Relaxed structures from a DFT study of K on Mg's site in MgZnSe2 (P-4m2)

They can include metastable forms and reference structures, such as a clean host or a free molecule. Learned potentials proposed many of the starting structures, and made any amorphous part.

A periodic cell (KMg11Se24Zn12, charge -1), relaxed in r2SCAN+rVV10:
48
Lattice="-4.0806 -8.1612 -5.8158 4.0806 -8.1612 5.8158 -8.1612 4.0806 5.8158" pbc="T T T"
Zn -2.036 -10.246 -2.834
Zn -6.095 -6.066 -2.843
Zn -2.014 -6.055 -2.828
Se -2.028 -12.328 -1.517
Se -6.133 -8.141 -1.492
Se -2.007 -8.149 -1.529
Se -6.068 -4.021 -1.453
Se -1.984 -3.994 -1.485
Mg -0.017 -12.292 0.001
Mg -8.164 -8.152 0.022
Mg -0.002 -8.156 0.003
Mg -4.05 -8.111 -0.044
Mg -8.116 -4.06 0.034
Mg -4.016 -4.048 0.027
Se -4.032 -10.169 1.418
Se -0.067 -10.228 1.43
Se -0.093 -6.089 1.441
Se -8.177 -6.114 1.549
Se -4.099 -6.107 1.526
Se -8.155 -2.027 1.565
Se -4.054 -2.033 1.573
Se 0.036 -14.084 1.727
Se 0.011 -2.186 1.715
Zn -6.059 -10.211 2.816
Zn 1.968 -10.23 2.808
Zn 1.948 -6.125 2.816
Zn -2.052 -10.212 2.889
Zn -6.133 -6.134 2.916
Zn -2.06 -6.127 2.917
Zn -6.104 -2.038 2.93
Zn -2.017 -2.068 2.994
Se 1.667 -8.184 4.011
Se -5.763 -12.252 4.052
Se -6.154 -8.197 4.261
Se -2.144 -8.176 4.28
Se -6.119 -4.09 4.303
Se -6.104 0.017 4.291
Se -2.071 -4.13 4.359
Mg -4.149 -8.179 5.821
Mg -0.077 -8.222 5.769
Mg 0.018 -4.124 5.819
Mg -8.132 0.071 5.841
Mg -4.105 -4.108 5.857
Se -4.073 -6.154 7.349
Se 0.098 -6.198 7.283
Se -4.097 -2.043 7.335
Zn -1.95 -6.146 8.648
K -4.11 -4.037 11.453

A periodic cell (KMg11Se24Zn12, charge +1), relaxed in r2SCAN+rVV10:
48
Lattice="-4.0806 -8.1612 -5.8158 4.0806 -8.1612 5.8158 -8.1612 4.0806 5.8158" pbc="T T T"
Se -4.061 -9.364 -3.978
Se -4.009 -6.918 -4.029
Zn -6.11 -6.23 -2.761
Zn -1.987 -9.957 -2.685
Se -2.224 -12.207 -1.692
Se -2.137 -4.096 -1.707
Se -5.96 -4.126 -1.525
Se -6.215 -8.101 -1.234
Se -1.861 -8.101 -1.156
Mg -4.061 -8.073 0.11
Mg -7.946 -4.107 0.07
Mg -3.988 -4.063 0.064
Mg -8.235 -8.136 0.274
Mg 0.141 -8.155 0.501
Se -0.136 -10.576 1.374
Se -0.195 -5.756 1.431
Se -4.024 -10.192 1.469
Se -3.993 -1.99 1.532
Se -4.171 -6.04 1.623
Se -8.071 -2.074 1.615
Se -8.184 -6.05 1.7
Zn -5.96 -10.259 2.918
Zn -2.063 -10.264 2.916
Zn -2.14 -6.051 2.958
Zn -10.063 -2.241 3.036
Zn -6.01 -2.087 2.976
Zn -6.15 -6.062 3.074
Zn -2.089 -1.847 3.098
Se 1.161 -8.207 3.438
Se -5.663 -12.276 4.182
Se -2.227 -8.17 4.248
Se -6.075 -8.222 4.308
Se -2.031 -3.992 4.301
Se -5.947 0.043 4.266
Se -6.142 -4.042 4.492
Mg -8.159 -0.2 5.303
Mg -8.277 -8.171 5.399
Mg -0.118 -8.218 5.66
Mg -0.014 -4.09 5.845
Mg -4.113 -8.185 5.927
Mg -4.024 -4.055 5.869
Se 0.223 -6.216 7.208
Se -3.949 -6.11 7.396
Se -4.053 -2.083 7.489
Zn -6.182 -6.262 8.408
Zn -6.269 -1.939 8.51
Zn -1.759 -6.091 8.656
K -4.415 -4.217 10.577

A periodic cell (KMg11Se24Zn12, charge +1, atomic moments summing to 1.3 μB), relaxed in r2SCAN+rVV10:
48
Lattice="-4.0806 -8.1612 -5.8158 4.0806 -8.1612 5.8158 -8.1612 4.0806 5.8158" pbc="T T T"
K -3.949 -8.158 -5.089
Zn -6.222 -6.016 -2.855
Zn -2.012 -5.986 -2.833
Se -6.094 -8.157 -1.627
Se -2.074 -8.163 -1.638
Se -1.988 -12.339 -1.473
Se -6.237 -3.994 -1.462
Se -2.017 -3.976 -1.442
Mg -4.079 -8.157 -0.071
Mg -8.289 -4.06 0.018
Mg -4.118 -4.074 -0.016
Se -4.043 -10.192 1.452
Se 0.013 -10.129 1.547
Se 0.018 -6.212 1.537
Se -8.188 -6.14 1.476
Se -4.064 -6.131 1.464
Se -8.221 -2.013 1.511
Se -4.091 -2.041 1.494
Se -0.031 -13.666 1.848
Se -0.017 -2.64 1.851
Zn -6.108 -10.205 2.801
Zn -6.111 -6.111 2.823
Zn -6.142 -2.052 2.846
Zn -2.054 -10.178 2.895
Zn -2.05 -6.139 2.884
Zn -10.143 -6.243 2.954
Zn -2.135 -2.147 2.962
Se -6.14 -12.241 4.118
Se -6.068 -8.162 4.182
Se 2.149 -8.148 4.245
Se -6.158 -4.091 4.223
Se -6.093 -0.006 4.206
Se -1.997 -8.16 4.276
Se -2.117 -4.17 4.353
Mg -8.061 -8.026 5.715
Mg -8.206 -4.088 5.717
Mg -8.081 -0.141 5.743
Mg -4.054 0.013 5.722
Mg -4.069 -8.175 5.756
Mg 0.079 -8.174 5.772
Mg -4.179 -4.101 5.818
Mg -0.008 -4.09 5.779
Se -4.113 -6.16 7.289
Se 0.003 -6.13 7.294
Se -4.075 -2.01 7.254
Zn -2.065 -6.134 8.638
Zn -6.088 -6.08 8.727
Zn -6.065 -2.072 8.687

A periodic cell (KMg11Se24Zn12, charge +3), relaxed in r2SCAN+rVV10:
48
Lattice="-4.0806 -8.1612 -5.8158 4.0806 -8.1612 5.8158 -8.1612 4.0806 5.8158" pbc="T T T"
Se -4.086 -6.975 -4.195
Zn -6.198 -6.404 -3.011
Zn -2.166 -10.032 -2.774
Zn -2.109 -6.297 -2.811
Se -2.225 -12.239 -1.697
Se -2.446 -4.127 -1.667
Se -6.356 -8.11 -1.341
Se -1.98 -8.136 -1.298
Mg -0.284 -4.339 -0.395
Mg -4.173 -8.007 -0.073
Mg 0.059 -8.146 0.187
Mg -4.172 -4.048 0.197
Mg -8.269 -8.196 0.321
Mg -7.967 -4.069 0.588
Se -3.998 -10.131 1.256
Se -0.009 -10.359 1.449
Se -0.103 -5.971 1.487
Se -4.238 -6.105 1.59
Se -4.202 -1.981 1.596
Se -0.093 -1.256 1.675
Se -8.188 -6.171 1.835
Se -8.155 -1.919 1.787
Zn -2.063 -10.033 2.689
Zn -5.805 -9.938 2.754
Zn 1.937 -6.184 2.854
Zn -2.136 -6.074 2.871
Zn -2.175 -1.883 3.018
Zn -6.111 -6.112 3.158
Zn -6.094 -2.02 3.155
Se -4.731 -12.271 4.033
Se -2.324 -12.271 3.955
Se 1.76 -8.215 4.115
Se -2.205 -8.153 4.201
Se -2.092 -4.015 4.202
Se -6.053 -8.243 4.447
Se -6.07 -4.064 4.495
Se -6.143 0.092 4.488
Mg -8.314 -7.969 5.437
Mg -0.153 -8.311 5.649
Mg -0.087 -4.104 5.717
Mg -3.966 -4.072 5.917
Mg -4.024 -8.118 5.979
Se 0.12 -6.246 7.072
Se -3.905 -6.081 7.533
Se -3.954 -2.131 7.58
Zn -1.685 -6.401 8.595
Zn -6.146 -6.119 8.644
K -3.518 -4.121 10.379

A periodic cell (KMg11Se24Zn12, atomic moments summing to 0.7 μB), relaxed in r2SCAN+rVV10 with forces of up to 0.13 eV/Å left:
48
Lattice="-4.0806 -8.1612 -5.8158 4.0806 -8.1612 5.8158 -8.1612 4.0806 5.8158" pbc="T T T"
Zn -2.057 -10.203 -2.855
Zn -6.026 -6.13 -2.896
Zn -2.049 -6.085 -2.883
Se -2.031 -12.271 -1.505
Se -6.137 -8.158 -1.495
Se -2.012 -8.133 -1.519
Se -6.052 -4.076 -1.511
Se -2.007 -4.03 -1.503
Mg -0.014 -12.371 0.039
Mg -0.005 -8.168 -0.001
Mg -4.062 -8.104 -0.045
Mg -4.033 -4.053 0.027
Mg -8.139 -8.146 0.054
Mg -8.021 -4.057 0.121
Mg 0.014 -4.009 0.051
Se -0.089 -10.261 1.425
Se -4.031 -10.165 1.429
Se -4.109 -6.105 1.531
Se -0.094 -6.098 1.477
Se 0.051 -14.341 1.571
Se -8.16 -6.117 1.585
Se -4.063 -2.052 1.591
Se 0.009 -2.077 1.638
Se -8.129 -2.002 1.595
Zn 1.941 -10.266 2.812
Zn 1.964 -6.03 2.828
Zn -2.062 -10.223 2.901
Zn -6.027 -10.135 2.857
Zn -6.121 -6.109 2.95
Zn -2.09 -6.122 2.926
Zn -1.998 -2.067 2.97
Zn -6.095 -2.023 2.976
Se 1.426 -8.151 3.913
Se -5.6 -12.213 4.044
Se -6.141 -8.161 4.312
Se -2.165 -8.177 4.281
Se -6.102 -4.074 4.341
Se -2.068 -4.117 4.346
Se -6.098 0.029 4.342
Mg 0.003 -4.11 5.809
Mg -0.161 -8.216 5.866
Mg -4.14 -8.144 5.877
Mg -4.081 -4.084 5.878
Se 0.101 -6.164 7.304
Se -4.059 -6.105 7.422
Se -4.071 -2.04 7.395
Zn -1.918 -6.154 8.701
K -4.165 -4.166 11.038

A periodic cell (KMg11Se24Zn12, charge +2, atomic moments summing to 0.6 μB), relaxed in r2SCAN+rVV10:
48
Lattice="-4.0806 -8.1612 -5.8158 4.0806 -8.1612 5.8158 -8.1612 4.0806 5.8158" pbc="T T T"
Se -4.064 -6.923 -4.118
Zn -2.06 -9.983 -2.755
Zn -6.115 -6.248 -2.772
Se -2.209 -12.207 -1.679
Se -2.183 -4.118 -1.697
Se -5.992 -4.117 -1.564
Se -6.253 -8.116 -1.254
Se -1.955 -8.108 -1.257
Mg -4.103 -8.062 0.08
Mg -4.033 -4.074 0.074
Mg 0.079 -8.165 0.232
Mg -7.894 -4.107 0.174
Mg -8.255 -8.162 0.277
Se -0.111 -10.43 1.409
Se -3.998 -10.176 1.448
Se -0.16 -5.92 1.454
Se -4.173 -6.062 1.622
Se -8.102 -2.046 1.629
Se -4.048 -2.035 1.584
Se -8.199 -6.081 1.708
Se -0.038 -1.209 1.743
Zn 1.892 -6.059 2.768
Zn -5.947 -10.153 2.874
Zn -2.057 -10.211 2.92
Zn -2.137 -6.057 2.952
Zn -10.143 -2.227 2.97
Zn -6.053 -2.058 3.005
Zn -6.152 -6.083 3.065
Zn -2.103 -1.857 3.078
Se 1.341 -8.21 3.772
Se -5.401 -12.247 4.031
Se -2.171 -8.152 4.264
Se -2.023 -3.998 4.282
Se -6.021 0.062 4.322
Se -6.079 -8.213 4.351
Se -6.105 -4.051 4.445
Mg -8.23 -0.251 5.374
Mg -8.283 -8.103 5.467
Mg -0.136 -8.244 5.802
Mg -0.021 -4.09 5.827
Mg -4.082 -8.165 5.933
Mg -4.007 -4.056 5.863
Se 0.198 -6.195 7.235
Se -3.976 -6.09 7.429
Se -4.053 -2.108 7.521
Zn -6.195 -6.22 8.496
Zn -1.789 -6.163 8.634
K -4.099 -4.198 10.436

A periodic cell (KMg11Se24Zn12, charge +1), relaxed in r2SCAN+rVV10:
48
Lattice="-4.0806 -8.1612 -5.8158 4.0806 -8.1612 5.8158 -8.1612 4.0806 5.8158" pbc="T T T"
Zn -6.652 -6.285 -2.882
Se -2.205 -11.935 -1.849
Se -6.056 -4.214 -1.665
Se -6.107 -8.245 -1.577
Se -1.93 -8.183 -1.557
Se -2.005 -4.112 -1.416
Mg -8.108 -4.151 -0.201
Mg -4.047 -8.209 -0.054
Mg -3.902 -12.446 0.043
Mg -4.15 -4.202 0.026
Mg 0.068 -4.044 0.207
Se -1.401 -13.861 0.783
K -11.161 -3.097 1.31
Se -0.095 -1.837 1.323
Se -4.091 -10.292 1.427
Se -8.08 -6.113 1.411
Se -7.996 -2.076 1.449
Se -0.099 -10.338 1.456
Se -4.029 -6.223 1.526
Se -3.98 -2.137 1.494
Se 0.023 -6.214 1.554
Zn -10.257 -6.001 2.523
Zn -6.094 -10.375 2.86
Zn -2.159 -10.288 2.871
Zn -6.085 -6.205 2.866
Zn -2.01 -6.179 2.943
Zn 2.045 -5.955 2.933
Zn -1.9 -2.182 2.887
Zn -5.953 -2.105 2.894
Zn -9.257 -2.012 3.478
Se -6.047 -8.264 4.248
Se -1.954 -8.279 4.25
Se -6.071 -4.161 4.256
Se -1.957 -4.17 4.332
Se -6.207 -12.243 4.366
Se -6.172 -0.133 4.367
Se 2.265 -7.402 4.941
Mg -8.281 -7.928 5.325
Mg -3.987 -8.135 5.776
Mg -8.05 -4.154 5.848
Mg -4.039 -4.09 5.797
Mg -4.052 -0.077 5.813
Mg -0.027 -8.167 5.922
Se -0.516 -6.214 7.441
Se -4.191 -6.136 7.366
Se -4.094 -2.091 7.36
Zn -6.224 -6.729 8.346
Zn -2.331 -6.155 9.009

A periodic cell (KMg11Se24Zn12, charge +3), relaxed in HSE06 with forces of up to 0.15 eV/Å left:
48
Lattice="-4.0806 -8.1612 -5.8158 4.0806 -8.1612 5.8158 -8.1612 4.0806 5.8158" pbc="T T T"
Se -4.083 -7.001 -4.2
Zn -6.199 -6.414 -3.013
Zn -2.162 -10.03 -2.765
Zn -2.11 -6.293 -2.807
Se -2.226 -12.243 -1.696
Se -2.441 -4.119 -1.661
Se -6.354 -8.115 -1.332
Se -1.974 -8.133 -1.288
Mg -0.282 -4.331 -0.396
Mg -4.167 -8.008 -0.073
Mg 0.063 -8.148 0.192
Mg -4.172 -4.049 0.196
Mg -8.269 -8.198 0.319
Mg -7.965 -4.07 0.594
Se -4.002 -10.133 1.261
Se -0.009 -10.365 1.44
Se -0.106 -5.967 1.474
Se -4.235 -6.107 1.587
Se -4.2 -1.977 1.587
Se -0.085 -1.231 1.675
Se -8.19 -6.177 1.832
Se -8.157 -1.917 1.785
Zn -2.059 -10.032 2.696
Zn -5.819 -9.93 2.753
Zn 1.932 -6.186 2.849
Zn -2.131 -6.071 2.877
Zn -2.174 -1.88 3.013
Zn -6.111 -6.11 3.158
Zn -6.093 -2.02 3.152
Se -4.713 -12.274 4.035
Se -2.342 -12.279 3.951
Se 1.781 -8.214 4.122
Se -2.206 -8.15 4.213
Se -2.092 -4.009 4.21
Se -6.052 -8.238 4.455
Se -6.074 -4.061 4.498
Se -6.141 0.089 4.493
Mg -8.317 -7.968 5.433
Mg -0.141 -8.307 5.646
Mg -0.085 -4.102 5.716
Mg -3.971 -4.072 5.912
Mg -4.025 -8.119 5.979
Se 0.115 -6.242 7.073
Se -3.912 -6.078 7.517
Se -3.962 -2.135 7.569
Zn -1.701 -6.408 8.589
Zn -6.148 -6.117 8.639
K -3.526 -4.134 10.38

A periodic cell (KMg11Se24Zn12, charge -1), relaxed in HSE06:
48
Lattice="-4.0806 -8.1612 -5.8158 4.0806 -8.1612 5.8158 -8.1612 4.0806 5.8158" pbc="T T T"
Zn -2.033 -10.247 -2.833
Zn -6.1 -6.064 -2.844
Zn -2.007 -6.054 -2.827
Se -2.023 -12.325 -1.512
Se -6.13 -8.143 -1.49
Se -2.016 -8.148 -1.53
Se -6.062 -4.021 -1.455
Se -1.985 -3.998 -1.479
Mg -0.01 -12.287 0.006
Mg -8.161 -8.151 0.022
Mg -0.007 -8.154 -0.006
Mg -4.053 -8.114 -0.039
Mg -8.111 -4.062 0.025
Mg -4.017 -4.048 0.028
Se -4.03 -10.173 1.418
Se -0.065 -10.218 1.426
Se -0.09 -6.097 1.441
Se -8.176 -6.112 1.543
Se -4.097 -6.106 1.524
Se -8.153 -2.031 1.557
Se -4.06 -2.032 1.569
Se 0.037 -14.065 1.741
Se 0.009 -2.206 1.73
Zn -6.057 -10.206 2.814
Zn 1.965 -10.234 2.81
Zn 1.946 -6.121 2.818
Zn -2.048 -10.21 2.888
Zn -6.134 -6.131 2.913
Zn -2.058 -6.128 2.917
Zn -6.107 -2.034 2.93
Zn -2.025 -2.071 2.994
Se -5.755 -12.251 4.041
Se 1.656 -8.184 4.002
Se -6.152 -8.193 4.263
Se -2.146 -8.176 4.282
Se -6.117 -4.089 4.304
Se -6.104 0.017 4.298
Se -2.071 -4.131 4.362
Mg -4.147 -8.181 5.82
Mg -0.079 -8.218 5.769
Mg 0.019 -4.122 5.814
Mg -8.13 0.062 5.847
Mg -4.104 -4.106 5.858
Se -4.075 -6.154 7.347
Se 0.093 -6.193 7.278
Se -4.098 -2.042 7.334
Zn -1.949 -6.148 8.646
K -4.113 -4.046 11.462

A periodic cell (KMg11Se24Zn12, net moment 1 μB), relaxed in HSE06 with forces of up to 0.19 eV/Å left:
48
Lattice="-4.0806 -8.1612 -5.8158 4.0806 -8.1612 5.8158 -8.1612 4.0806 5.8158" pbc="T T T"
Zn -1.999 -10.232 -2.847
Zn -6.04 -6.074 -2.839
Se -1.986 -12.306 -1.475
Se -6.102 -8.151 -1.495
Se -2.001 -8.161 -1.508
Se -6.104 -4.039 -1.449
Se -1.967 -4.035 -1.449
Mg -8.129 -8.148 0.017
Mg -4.045 -8.129 -0.023
Mg -8.163 -4.072 0.038
Mg -4.043 -4.053 0.016
Se -4.045 -10.191 1.447
Se -0.05 -10.182 1.483
Se -8.148 -6.123 1.548
Se -4.087 -6.103 1.511
Se -0.082 -6.104 1.459
Se -8.117 -2.03 1.558
Se -4.017 -2.046 1.566
Se 0.083 -14.098 1.707
Se 0.056 -2.165 1.69
Zn -6.043 -10.23 2.884
Zn -2.08 -10.241 2.908
Zn -6.113 -6.123 2.91
Zn -2.081 -6.087 2.915
Zn -6.077 -2.036 2.929
Zn -1.968 -2.069 2.985
Zn -10.131 -2.01 2.978
Se 1.391 -8.193 3.784
Se -5.938 -12.254 4.181
Se -6.109 -8.177 4.272
Se -2.11 -8.165 4.251
Se -6.092 -4.085 4.302
Se -6.071 0.009 4.296
Se -2.055 -4.116 4.365
K 3.71 -8.12 5.599
Mg -8.104 -8.19 5.839
Mg -4.111 -8.185 5.826
Mg -8.138 -4.067 5.788
Mg 0.026 -4.116 5.817
Mg -8.079 0.069 5.848
Mg -0.17 -8.209 5.864
Mg -4.095 -4.097 5.854
Se 0.12 -6.168 7.305
Se -4.026 -6.148 7.346
Se -4.062 -2.041 7.344
Zn -6.119 -6.298 8.586
Zn -6.171 -1.902 8.569
Zn -1.912 -6.121 8.708

A periodic cell (KMg11Se24Zn12, charge +1, net moment 2 μB), relaxed in HSE06:
48
Lattice="-4.0806 -8.1612 -5.8158 4.0806 -8.1612 5.8158 -8.1612 4.0806 5.8158" pbc="T T T"
K -3.957 -8.15 -5.083
Zn -6.227 -6.007 -2.837
Zn -2.001 -5.989 -2.825
Se -6.091 -8.155 -1.623
Se -2.078 -8.165 -1.632
Se -1.992 -12.334 -1.469
Se -6.232 -3.99 -1.446
Se -2.026 -3.984 -1.437
Mg -4.082 -8.157 -0.061
Mg -8.284 -4.059 0.016
Mg -4.122 -4.073 -0.005
Se -4.044 -10.195 1.453
Se 0.011 -10.136 1.548
Se 0.015 -6.214 1.538
Se -8.191 -6.136 1.468
Se -4.066 -6.131 1.465
Se -8.224 -2.015 1.505
Se -4.087 -2.035 1.495
Se -0.027 -13.652 1.852
Se -0.016 -2.648 1.855
Zn -6.114 -10.185 2.788
Zn -6.113 -6.11 2.822
Zn -6.143 -2.05 2.843
Zn -2.058 -10.18 2.902
Zn -2.055 -6.142 2.889
Zn -10.132 -6.244 2.961
Zn -2.144 -2.149 2.975
Se -6.131 -12.243 4.096
Se -6.066 -8.158 4.192
Se 2.137 -8.151 4.22
Se -6.159 -4.088 4.224
Se -6.097 -0.008 4.216
Se -1.991 -8.163 4.282
Se -2.105 -4.17 4.355
Mg -8.062 -8.017 5.705
Mg -8.204 -4.091 5.72
Mg -8.09 -0.154 5.736
Mg -4.054 0.013 5.723
Mg -4.061 -8.176 5.754
Mg 0.075 -8.172 5.774
Mg -4.171 -4.101 5.807
Mg -0.006 -4.091 5.786
Se -4.076 -2.015 7.242
Se -4.113 -6.157 7.277
Se 0.013 -6.131 7.296
Zn -2.067 -6.153 8.621
Zn -6.084 -6.101 8.715
Zn -6.061 -2.055 8.675

A periodic cell (KMg11Se24Zn12, net moment 1 μB), relaxed in HSE06:
48
Lattice="-4.0806 -8.1612 -5.8158 4.0806 -8.1612 5.8158 -8.1612 4.0806 5.8158" pbc="T T T"
Zn -2.063 -10.205 -2.887
Zn -6.028 -6.096 -2.87
Zn -2.035 -6.105 -2.901
Se -2.024 -12.272 -1.497
Se -6.122 -8.144 -1.487
Se -2.026 -8.148 -1.532
Se -6.035 -4.059 -1.469
Se -1.984 -4.063 -1.481
Mg 0.011 -12.298 0.019
Mg -8.135 -8.145 0.046
Mg -4.055 -8.104 -0.032
Mg -4.017 -4.058 0.04
Mg -8.065 -4.07 0.055
Se -4.026 -10.162 1.433
Se -0.067 -10.206 1.474
Se -4.101 -6.105 1.539
Se -0.101 -6.114 1.47
Se 0.045 -14.219 1.597
Se -8.161 -6.114 1.566
Se -4.047 -2.055 1.594
Se 0.001 -2.117 1.635
Se -8.124 -2.027 1.568
Zn -6.016 -10.177 2.874
Zn -2.086 -10.242 2.925
Zn -6.131 -6.116 2.939
Zn -2.096 -6.096 2.942
Zn -1.982 -2.05 2.985
Zn -6.103 -2.031 2.965
Se 1.399 -8.187 3.838
Se -5.735 -12.234 4.1
Se -6.122 -8.166 4.303
Se -2.139 -8.172 4.282
Se -6.105 -4.081 4.336
Se -6.082 0.019 4.326
Se -2.063 -4.106 4.368
Mg -8.175 -4.081 5.785
Mg 0.01 -4.105 5.828
Mg -4.127 -8.165 5.865
Mg -0.181 -8.229 5.89
Mg -4.091 -4.085 5.875
Mg -8.117 0.055 5.855
Se 0.122 -6.176 7.287
Se -4.036 -6.124 7.395
Se -4.071 -2.041 7.387
Zn -6.157 -6.298 8.595
Zn -6.197 -1.888 8.589
Zn -1.891 -6.14 8.704
K -4.284 -4.107 11.154

A periodic cell (KMg11Se24Zn12, charge +2, net moment 1 μB), relaxed in HSE06 with forces of up to 0.13 eV/Å left:
48
Lattice="-4.0806 -8.1612 -5.8158 4.0806 -8.1612 5.8158 -8.1612 4.0806 5.8158" pbc="T T T"
Se -4.06 -6.949 -4.115
Zn -2.064 -9.988 -2.755
Zn -6.123 -6.262 -2.776
Se -2.222 -12.212 -1.689
Se -2.194 -4.117 -1.687
Se -6.016 -4.117 -1.572
Se -6.25 -8.125 -1.246
Se -1.951 -8.121 -1.241
Mg -4.098 -8.068 0.086
Mg -4.042 -4.069 0.07
Mg 0.085 -8.162 0.245
Mg -7.863 -4.099 0.209
Mg -8.252 -8.167 0.273
Se -0.1 -10.425 1.407
Se -0.156 -5.925 1.448
Se -3.997 -10.188 1.453
Se -4.169 -6.061 1.609
Se -8.11 -2.035 1.633
Se -4.055 -2.026 1.572
Se -8.2 -6.087 1.701
Se -0.041 -1.185 1.736
Zn -5.965 -10.112 2.849
Zn 1.887 -6.086 2.77
Zn -2.038 -10.185 2.923
Zn -2.128 -6.073 2.952
Zn -10.14 -2.227 2.993
Zn -6.049 -2.061 3.004
Zn -6.14 -6.082 3.059
Zn -2.117 -1.865 3.074
Se 1.369 -8.212 3.803
Se -5.334 -12.245 3.995
Se -2.192 -8.149 4.29
Se -2.027 -4.003 4.282
Se -6.03 0.056 4.339
Se -6.094 -8.209 4.364
Se -6.113 -4.052 4.446
Mg -8.245 -0.24 5.391
Mg -8.305 -8.076 5.456
Mg -0.134 -8.239 5.781
Mg -0.024 -4.089 5.813
Mg -4.096 -8.156 5.937
Mg -4.014 -4.063 5.855
Se 0.193 -6.189 7.229
Se -3.977 -6.085 7.427
Se -4.056 -2.113 7.499
Zn -6.2 -6.206 8.516
Zn -1.797 -6.207 8.612
K -4.053 -4.194 10.437

A periodic cell (KMg11Se24Zn12, charge +1), relaxed in HSE06 with forces of up to 0.23 eV/Å left:
48
Lattice="-4.0806 -8.1612 -5.8158 4.0806 -8.1612 5.8158 -8.1612 4.0806 5.8158" pbc="T T T"
Zn -6.651 -6.288 -2.882
Se -2.205 -11.953 -1.829
Se -6.044 -4.218 -1.665
Se -6.107 -8.251 -1.57
Se -1.929 -8.192 -1.565
Se -2.007 -4.097 -1.4
Mg -8.102 -4.151 -0.203
Mg -4.043 -8.206 -0.061
Mg -4.151 -4.207 0.034
Mg 0.071 -4.036 0.21
Se -1.407 -13.872 0.767
K -11.168 -3.113 1.287
Se -0.101 -1.825 1.303
Se -4.095 -10.285 1.415
Se -8.082 -6.109 1.41
Se -8.005 -2.084 1.446
Se -0.104 -10.341 1.453
Se -4.029 -6.23 1.525
Se 0.025 -6.211 1.54
Se -3.973 -2.133 1.484
Zn -10.265 -6.02 2.525
Zn -6.092 -10.371 2.868
Zn -2.163 -10.286 2.875
Zn -6.084 -6.201 2.87
Zn -2.006 -6.177 2.944
Zn 2.048 -5.965 2.933
Zn -1.895 -2.187 2.885
Zn -5.951 -2.104 2.888
Zn -9.265 -2.006 3.482
Se -6.044 -8.258 4.253
Se -1.962 -8.273 4.263
Se -6.079 -4.155 4.26
Se -1.957 -4.17 4.344
Se -6.211 -12.237 4.387
Se -6.176 -0.136 4.372
Se 2.274 -7.387 4.972
Mg -8.279 -7.934 5.328
Mg -3.994 -8.137 5.78
Mg -8.054 -4.158 5.845
Mg -4.045 -4.089 5.792
Mg -4.056 -0.073 5.811
Mg -0.023 -8.163 5.92
Mg 0.171 -4.284 5.861
Se -0.512 -6.214 7.427
Se -4.173 -6.132 7.352
Se -4.089 -2.089 7.351
Zn -6.213 -6.726 8.34
Zn -2.328 -6.149 9.012

A periodic cell (KMg11Se24Zn12, charge +3), relaxed in DD-RSH-CAM:
48
Lattice="-4.0806 -8.1612 -5.8158 4.0806 -8.1612 5.8158 -8.1612 4.0806 5.8158" pbc="T T T"
Se -4.082 -7.004 -4.222
Zn -6.204 -6.411 -3.018
Zn -2.157 -10.031 -2.763
Zn -2.107 -6.289 -2.811
Se -2.227 -12.244 -1.681
Se -2.44 -4.117 -1.643
Se -6.351 -8.111 -1.321
Se -1.977 -8.129 -1.277
Mg -0.284 -4.328 -0.387
Mg -4.166 -8.012 -0.071
Mg 0.06 -8.147 0.186
Mg -4.169 -4.049 0.2
Mg -8.266 -8.198 0.317
Mg -7.967 -4.071 0.596
Se -4.002 -10.134 1.244
Se -0.013 -10.36 1.427
Se -0.11 -5.972 1.465
Se -4.239 -6.107 1.572
Se -4.204 -1.976 1.571
Se -0.083 -1.234 1.653
Se -8.186 -6.177 1.819
Se -8.151 -1.917 1.771
Zn -2.063 -10.032 2.698
Zn -5.816 -9.93 2.753
Zn 1.93 -6.186 2.847
Zn -2.134 -6.073 2.881
Zn -2.178 -1.88 3.01
Zn -6.108 -6.115 3.164
Zn -6.091 -2.013 3.159
Se -4.712 -12.274 4.048
Se -2.342 -12.276 3.969
Se 1.775 -8.217 4.131
Se -2.206 -8.152 4.228
Se -2.092 -4.01 4.222
Se -6.057 -8.248 4.475
Se -6.07 -4.061 4.513
Se -6.147 0.101 4.513
Mg -8.32 -7.968 5.435
Mg -0.142 -8.304 5.644
Mg -0.087 -4.099 5.716
Mg -3.967 -4.072 5.915
Mg -4.025 -8.119 5.98
Se 0.116 -6.239 7.051
Se -3.91 -6.078 7.507
Se -3.962 -2.133 7.56
Zn -1.695 -6.409 8.586
Zn -6.152 -6.121 8.634
K -3.517 -4.141 10.375

A periodic cell (KMg11Se24Zn12, net moment 1 μB), relaxed in DD-RSH-CAM with forces of up to 0.11 eV/Å left:
48
Lattice="-4.0806 -8.1612 -5.8158 4.0806 -8.1612 5.8158 -8.1612 4.0806 5.8158" pbc="T T T"
Zn -2.051 -10.201 -2.884
Zn -6.034 -6.097 -2.871
Se -2.025 -12.266 -1.477
Se -6.121 -8.146 -1.473
Se -2.024 -8.145 -1.517
Se -6.028 -4.063 -1.457
Se -1.982 -4.062 -1.465
Mg 0.011 -12.295 0.022
Mg -8.132 -8.143 0.048
Mg -4.055 -8.103 -0.032
Mg -8.065 -4.067 0.048
Mg -4.015 -4.061 0.038
Se -4.031 -10.161 1.414
Se -0.07 -10.201 1.462
Se -8.154 -6.109 1.55
Se -4.1 -6.104 1.523
Se -0.101 -6.125 1.459
Se 0.047 -14.215 1.588
Se -4.044 -2.057 1.576
Se 0.005 -2.136 1.631
Se -8.116 -2.025 1.553
Zn -6.011 -10.177 2.881
Zn -2.092 -10.249 2.92
Zn -6.127 -6.115 2.94
Zn -2.097 -6.094 2.941
Zn -10.186 -2.023 2.915
Zn -1.985 -2.053 2.987
Zn -6.098 -2.029 2.967
Se 1.361 -8.184 3.821
Se -5.755 -12.229 4.131
Se -6.121 -8.162 4.321
Se -2.135 -8.175 4.288
Se -6.098 -4.079 4.35
Se -6.079 0.019 4.344
Se -2.065 -4.106 4.384
Mg -8.169 -4.083 5.782
Mg 0.006 -4.105 5.829
Mg -4.122 -8.163 5.863
Mg -0.197 -8.228 5.893
Mg -4.09 -4.085 5.88
Mg -8.114 0.045 5.855
Se 0.12 -6.178 7.27
Se -4.03 -6.123 7.385
Se -4.065 -2.039 7.375
Zn -6.159 -6.317 8.576
Zn -6.193 -1.862 8.575
Zn -1.885 -6.131 8.714
K -4.309 -4.122 11.167
